Formula  Theory  Remark  Formation energy [eV/atom]
amorphous strontium silicon aluminum oxide (Si/(Sr+Si+Al) = 0.3, Al/(Sr+Si+Al) = 0.2)  r2SCAN  a learned potential made the glass  -3.181
a-Ge–Si–As–Te–Se (14 at.% Ge, 19 at.% Si, 27 at.% As, 32.8 at.% Te and 7.2 at.% Se)  r2SCAN+D3  a learned potential made the glass  0.0323
amorphous As16Si8Te59.3Se16.7  r2SCAN+D3  a learned potential made the glass  0.0254
amorphous As18Sb13Te56.6Se12.4  r2SCAN+D3  a learned potential made the glass  0.0437
amorphous silicon aluminum oxide (Al/(Si+Al) = 0.2)  r2SCAN  a learned potential made the glass  -2.929
a-LaSiTaAlON (15.9 at.% La, 13 at.% Si, 4.7 at.% Ta, 2.5 at.% Al, 60.7 at.% O and 3.2 at.% N)  r2SCAN  a learned potential made the glass  -3.214
amorphous aluminum silicon oxide (Si/(Al+Si) = 0.48)  r2SCAN  a learned potential made the glass  -2.995
amorphous Mg50Si24Al13Ta13 oxide  r2SCAN  a learned potential made the glass  -2.957